First-principles data

Crystal & Space group & Case & Theory & Result \\
\hline
Ba3Sr3Sn2O2 & R-3m & - & vdW-DF2 & mean atomic volume 32.2 Å³ per atom \\
Sc₆IrAs₂ & P-62m & (10-10)-oriented surface, 6.3 Å slab & DFT (r2SCAN) & average nearest-neighbor distance 2.674 angstrom; vertical distance between the film's topmost and bottommost nuclei 4.752 angstrom; closest atom–atom distance 2.658 angstrom \\